crystal & symmetry & case & expt. & theory & remark & result \\
\hline
Pd$_{2}$As & #189 & $\mathrm{Ge_{As}}$ (site 1 of 2), dopant: Ge, 11.1% & - & AM05 & - & N(E) within ~0.4 eV of E$_{F}$ 0.483 states/eV per atom \\
IrCo$_{3}$Si$_{4}$ & #146 & neutral $\mathrm{Si_{Co}}$, 32-atom supercell, elemental reference states & - & GGA-PBEsol & - & E$_{f}$ 3.6 eV \\
GeSi3 & R3m & (11-20) surface, 5.8 Å film, hydrogen-capped & - & GGA-PBEsol & - & CBM depth below vacuum 3.4 eV \\
CuBiO$_{3}$ & #167 & - & - & WC & - & ΔH$_{f}$ -0.8 eV per atom \\
Pb$_{3}$Sn$_{2}$Se$_{4}$S & #8 & - & - & r²SCAN & doubtful & hole effective mass (harmonic mean over directions) 0.115 m_e \\
NiPt & #166 & (10$\bar{1}$0) face, slab thickness = 6.3 Å & - & GGA-PBE & - & N(E) within ~0.2 eV of E$_{F}$ 1.680 states/eV per atom; spin polarisation near the Fermi level -54.64 %; largest single-site spin moment (m$_{max}$) 0.871 Bohr magnetons \\
Ga2Se2Te & R-3m & - & - & PET-OMat-S (machine-learned potential) & doubtful: it includes the strain energy of another functional's geometry & ΔH$_{f}$ -0.3 eV per atom \\
CuAu-I-type Ga$_{2}$SbAs & - & - & - & GGA-PBEsol & - & calculated density 5.463 g cm⁻³; ⟨d$_{NN}$⟩ 2.522 Å; average nearest-neighbor distance around As (CN = 4) 2.493 Å; average nearest-neighbor distance around Sb (CN = 4) 2.611 Å \\
Ni$_{4}$SnSi$_{3}$ & #25 & - & - & WC & - & N(E) within ~0.4 eV of E$_{F}$ 0.332 states/eV per atom \\
TiNbSi$_{4}$ & #22 & (110) face, slab thickness = 4.1 Å & - & GGA-PBE & - & WF 4.1 eV \\
alpha-SnSe & Pnma & - & formation enthalpy -88.7 kJ/mol & PET-OMat-S (machine-learned potential) & doubtful: it includes the strain energy of another functional's geometry & ΔH$_{f}$ -0.4 eV per atom \\
InGaAl3As5 & Imm2 & (100)-oriented surface, film thickness 8.1 Å & - & GGA-PBEsol & - & surface formation energy 0.7 J/m2 \\
Ag2CdO4 & I41/amd & neutral Ag vacancy, 28-atom cell & - & PBEsol+D3(BJ) & doubtful & total spin moment m$_{s}$ of the cell 3 Bohr magnetons \\
Y$_{2}$ScAl$_{3}$N$_{6}$ & #47 & - & - & GGA-PBE & doubtful: the cell and its end members may not have kept one structure & alloy formation enthalpy from the Pmmm parent compounds YSc$_{2}$N$_{3}$ and YAl$_{2}$N$_{3}$ 106.8 meV per atom \\
WZ AlAs & - & (11$\bar{2}$0) face, slab thickness = 8.1 Å & - & GGA-PBEsol & - & surface formation energy 0.7 J/m2 \\
Cu$_{2}$ZnGeSe$_{4}$ & #82 & $\mathrm{Ag_{Cu}}$ (site 1 of 2), 1/8 substitution & - & LDA & doubtful: the k-points may have missed a band edge, or a crossing of bands & calculated HOMO-LUMO energy gap ΔE$_{HL}$ 0.037 eV \\
In3GaAl2N6 & P3m1 & - & - & GGA-PBEsol & - & cell parameter a 3.330 Å; c 16.34 Å \\
Ta$_{2}$NbC$_{3}$ & #139 & (001) face, slab thickness = 6.7 Å & - & GGA-PBEsol & - & WF 3.7 eV \\
wurtzite InP & #186 & (10$\bar{1}$0) face, slab thickness = 7.3 Å & InP (phase not stated): ionisation energy 5.69 eV (photothreshold) & GGA-PBE & - & ionization potential (IP) 5.2 eV \\
Al$_{4}$NiAg$_{3}$ & #166 & - & - & GGA-PBEsol & - & N(E) within ~0.4 eV of E$_{F}$ 0.388 states/eV per atom \\
Al$_{2}$Cu & #10 & (001) face, slab thickness = 6.6 Å & - & LDA & - & WF 4.5 eV \\
Sn$_{2}$SiGeO$_{8}$ & #47 & - & - & PBEsol+D3(BJ) & - & calculated VBM–CBM gap 0.6 eV \\
GeSSe & #156 & - & - & LDA & - & N(E) within ~0.4 eV of E$_{F}$ 0.252 states/eV per atom \\
W$_{3}$MoSi$_{8}$ & #10 & neutral $\mathrm{V_{W}}$ (site 1 of 2), calculated in a cell of 24 atoms & - & r²SCAN & - & N(E) within ~0.4 eV of E$_{F}$ 0.131 states/eV per atom \\